Computed values

HSE06 run on monoclinic hafnium(IV) oxide [P2₁/c, monoclinic], Niᵢ defect, net spin moment: 0 μB for charge 0, 1 μB for charge -1 (remark: one charge is never the lowest (negative U); such barriers missed their lab check, and real ones can be far lower) finished: classical barrier for electron capture at charge state 0 (configuration-coordinate diagram) = 0.11 eV
HSE06 on r2SCAN geometries run on amorphous In2O3, O atom (bonded to 4 In; 2.74 Å from the defect) at an O vacancy (charge 0; the missing O was bonded to 4 In; nearest metals In at 1.9 Å, In at 2.1 Å, In at 2.3 Å, In at 2.8 Å and In at 3.9 Å) (remark: such values missed their lab check; a learned potential made the glass; the structure isn't a minimum in HSE06; it may ionize in a larger cell) finished: ¹⁷O C_Q = 2.48 MHz
DD-RSH-CAM run on ZrSiO4 [I41/amd], B on Zr's site finished: nearest-neighbor B-O distance (charge state 0) = 1.37 Å, off-center displacement of B (charge state 0) = 1.48 Å, nearest-neighbor B-O distance (charge state -1) = 1.37 Å, off-center displacement of B (charge state -1) = 1.46 Å
ωB97M-V/SMD//B3LYP-D4 run on the aqueous cleavage of the Zr-O bond of Zr(OSiH3)2(OH)-OSiH3 (a cluster model of a silicate of Zr) by HF2⁻, 3 further explicit waters, etchant at 1 mol/L, a path on which the metal first binds the new group (remark: this method missed its lab check; another path, with a much lower barrier, may be taken instead; the metal has fewer neighbors than in many solids, so may react far more easily than its film; the metal may hold too few waters; ωB97M-V's barriers on metals are below measured ones; forms with a further bridge, which can be much lower, were left out) finished: largest free energy barrier at 25 °C measured from the reactants or any preceding minimum = 59.3 kJ/mol, log10 of the Eyring rate constant per bond (s⁻¹) at 25 °C and 1 M etchant = 2.4
DD-RSH-CAM run on zinc-blende ZnSe [F-43m], interstitial O (remark: a lower state may be missing; this method missed its lab check on levels) finished: 0–0 transition energy for electron capture starting from charge state +1 = 2.63 eV, lattice reorganization energy λ (e⁻ capture, initial q = +1) = 0.70 eV, PL band maximum ħω_max for radiative capture of a CBM electron in charge state +1 = 1.93 eV, photoluminescence linewidth at room temperature for recombination of a conduction-band electron with the defect in charge state +1 = 0.50 eV
r2SCAN-D4/SMD//B3LYP-D4 with no outer waters and a literature proton hydration energy run on the aqueous half-reaction [Ni(NH3)5(H2O)]³⁺ + e⁻ ⇌ [Ni(NH3)5(H2O)]²⁺ (remark: the same calculation in ωB97M-V/SMD missed its lab check; the method's mean absolute error on like measurements is 0.26 V) finished: standard half-cell reduction potential versus SHE = 1.13 V
binary-encounter-Bethe (BEB) theory on G0W0 levels//ωB97X-D3(BJ) run on gaseous AlHMeCl, name: chlorohydrido(methyl)aluminium (remark: not checked against measurements) finished: electron-impact ionization rate constant (Maxwellian EEDF, T_e = 2 eV) = 1.9e-16 m³/s, electron-impact ionization rate constant (Maxwellian EEDF, T_e = 3 eV) = 1.9e-15 m³/s, electron-impact ionization rate constant (Maxwellian EEDF, T_e = 5 eV) = 1.4e-14 m³/s, electron-impact ionization rate constant (Maxwellian EEDF, T_e = 10 eV) = 7.4e-14 m³/s
r2SCAN run on amorphous mixed oxide of indium, gallium and zinc in the atomic proportions 1:3:6, Zn atom (bonded to 4 O; 3.41 Å from the defect) at an O vacancy with one H 2.4 Å away (charge -1; as H on metal; the missing O was bonded to 2 In, 1 Ga and 1 Zn; the metals nearest to the vacant site are In at 1.7 Å, Ga at 1.9 Å, Zn at 2.3 Å, In at 2.6 Å and Zn at 3.4 Å) (remark: such values missed their lab check; a learned potential made the glass; it may ionize in a larger cell; metals trap two of the electrons, and in HSE06 such forms are almost never as stable as charge +1) finished: ⁶⁷Zn quadrupolar coupling constant C_Q = 11.6 MHz, η_Q = 0.66
r2SCAN run on zinc-blende GaAs [F-43m], O on As's site, charge +1, C3v symmetry, local vibrational mode: the 2nd highest of 2 (remark: may lie within the host's longitudinal optical band) finished: fraction of the mode's kinetic energy localized on the defect's O atom = 0.44, mode KE fraction on one Ga at 2.02 Å from defect O (max. of 3 values) = 0.09, fraction of the mode's kinetic energy on a Ga atom 2.02 Å from the defect's O atom (2nd largest fraction among 3 such atoms) = 0.09, 3rd highest kinetic energy distribution (KED) fraction among the 3 gallium atoms 2.02 Å from the defect's oxygen = 0.09, angle between ⟨111⟩ and the displacement of the defect O atom = 0 °
ωB97X-D3(BJ) run on gas-phase protolysis Ir(EtCp)(CO)2 + CH3OH → Ir(CH3O)(CO)2 + EtCpH, EtCpH: 1-ethylcyclopentadiene finished: first reactant's reacting Ir–C bond length = 2.23 Å, Mayer bond order of the reacting Ir-C bond in the first reactant = 1.79, Hirshfeld partial charge on the Ir atom of the first reactant = 0.04 e, length of the reacting H–O bond in the second reactant = 0.96 Å, Mayer bond order of the second reactant's reacting hydrogen–oxygen bond = 0.98
harmonic transition-state theory on optB88-vdW//rev-vdW-DF2 run on the reaction C2H5* → C2H4* + H* on Al-terminated Ni2Al3(10-11) (remark: the same calculation in rev-vdW-DF2 missed its lab check on barriers) finished: log₁₀ of the forward rate constant k_f (s⁻¹) at 200 °C = 1.1, log₁₀ of the forward rate constant k_f (s⁻¹) at 300 °C = 3.2, log₁₀ of the forward rate constant k_f (s⁻¹) at 400 °C = 4.6, lg(k_rev/s⁻¹) at 300 °C, site-normalised, unit coverages = 0.4
r2SCAN run on InAl₇N₈ [Cm, monoclinic], Pt_Al defect, ordered alloy, Wyckoff position 2a, coordinated by 4 N at an average distance of 1.91 Å (remark: this charge state isn't settled) finished: nearest-neighbor Pt-N distance (charge state -1) = 2.14 Å, off-center displacement of Pt (charge state -1) = 0.16 Å